{"compound": "trigonal GeBi4Te7", "space_group": "P-3m1", "method": "rev-vdW-DF2", "crystal density [g/cm³]": 7.491, "mean nearest-neighbour distance [Å]": 3.081, "lattice constant a [Å]": 4.389, "c lattice constant [Å]": 23.95, "Bi-site bond length averaged over the 6 nearest neighbours [Å]": 3.174, "experimental value": "density 7.638 g/cm³ (trigonal, from X-ray cell), a = 4.348 Å (trigonal)"}